Computed values

Formula & Space group & System & Theory & Mean density of states in a window of roughly ±0.4 eV centred on E$_{F}$ [states/eV per atom] \\
\hline
cubic CNb & - & O replacing C, site fraction 1/16 & LDA & 0.340 \\
LaRu2Al2B & P4/mmm & C substituting for B, 25% C & rSCAN & 0.359 \\